Simulation summary

Calculations on the (Mg_Si–Ga_Si) defect complex in 4H-silicon carbide in #186 (4H polytype, charge -1, spin 1, on the hexagonal site of Si and the quasi-cubic site of Si, about C1 symmetry, nucleus: C with 3 Si at 1.82 to 1.84 Å and 1 Mg at 2.10 Å, 3.33 Å from the atom with the most spin) with PBEsol on HSE06 geometries (remark: the ground state is unsure) yield a carbon-13 contact hyperfine coupling of 4.50 MHz, a b(¹³C) (where A∥ = a + 2b) of 3.36 MHz and a N↑ − N↓ in the atom's Voronoi cell of 0.080 electrons.
With PBEsol on HSE06 geometries, we obtain for the (Si_C–Mg_C) defect complex in cubic diamond (carbon) (charge +1, spin 1/2, about Cs symmetry, nucleus: C with 4 C at 1.52 to 1.55 Å, 2.34 Å from the atom with the most spin, mean of 2 alike) (remark: probably depends on the cell's size) a carbon-13 contact hyperfine coupling of 8.10 MHz, a b(¹³C) (where A∥ = a + 2b) of 3.79 MHz and a N↑ − N↓ in the atom's Voronoi cell of 0.026 electrons.